compound & space group & system & observed & method & remark & surface energy σ [J m-2] \\
\hline
hcp Ru & P63/mmc & (10-10) surface, 4.7 Å film & - & PBE & - & 2.80 \\
Co(111) surface & Fm-3m & 10.0 Å film & Co (Fm-3m): mean surface energy = 2.282 J/m² (high temperature, near melting point) & MEAM (force field) & - & 2.09 \\
Al4PAsSb2 & R3m & (11-20) surface, 4.2 Å film & - & PBE & - & 0.45 \\
ordered Ga$_{0.5}$Al$_{0.5}$Sb(11-20) surface & R3m & 11.0 Å film & - & PBE & - & 0.51 \\
SnO$_{2}$(0001) surface & P3$_{1}$21 & 10.4 Å film & - & LDA & - & 0.94 \\
BaS$_{2}$(100) surface & Cmmm & 8.6 Å film & - & PBEsol+D3 & doubtful: it includes the strain energy of another functional's geometry & 0.86 \\
AlCo(10-10) surface & R-3m & 6.3 Å film & - & SevenNet-0 (machine-learned potential) & - & 1.70 \\
MoW$_{2}$(100) surface & C2/m & 14.3 Å film & - & EAM (force field) & - & 2.68 \\
WTa$_{2}$N$_{3}$(10-10) surface & P-62m & 8.9 Å film & - & PBEsol & - & 2.77 \\
delta-Ni$_{2}$Al$_{3}$(10-10) surface & P-3m1 & 3.5 Å film & - & SevenNet-0 (machine-learned potential) & - & 1.87 \\
L12-ordered PdFe$_{3}$(111) surface & - & 8.5 Å film & - & PBEsol & - & 2.17 \\
FeNi(11-20) surface & P-6m2 & 7.4 Å film & - & PET-OMat-S (machine-learned potential) & - & 2.42 \\
Ga$_{3}$Pt$_{2}$(0001) surface & P-3m1 & 21.0 Å film & - & r2SCAN & - & 1.21 \\
ordered In$_{0.5}$Ga$_{0.5}$Bi(001) surface & P-4m2 & 14.4 Å film & - & PBEsol & - & 0.30 \\
RuTiO$_{4}$(110) surface & I4$_{1}$md & 6.9 Å film & - & MACE-MPA-0 (machine-learned potential) & - & 0.95 \\
ScInN2 & R-3m & (10-10) surface, 5.6 Å film & - & PBEsol & - & 2.58 \\
ordered Sn$_{0.5}$Si$_{0.5}$O$_{2}$(010) surface & Cmmm & 9.7 Å film & - & PBE & doubtful: it includes the strain energy of another functional's geometry & 1.20 \\
rock-salt BaO & Fm-3m & (110) surface, 9.9 Å film & - & PBE+D4 & doubtful: it includes the strain energy of another functional's geometry & 0.96 \\
ordered W$_{0.5}$Mo$_{0.5}$N(11-20) surface & P3m1 & 8.7 Å film & - & LDA & - & 1.69 \\
BiSnCuAu(11-20) surface & P3m1 & 4.4 Å film & - & PBEsol & doubtful: it includes the strain energy of another functional's geometry & 0.60 \\
Al$_{4}$PAs$_{2}$Sb(010) surface & Cm & 8.1 Å film & - & PBEsol & - & 0.73 \\
Pd2SnGe & Pmn21 & (100) surface, 5.3 Å film & - & PBEsol & doubtful: it includes the strain energy of another functional's geometry & 1.22 \\
ScVSi4 & F222 & (110) surface, 8.3 Å film & - & PBEsol & - & 2.02 \\
θ-TaN(11-20) surface & P-6m2 & 7.3 Å film & - & PBEsol & - & 3.46 \\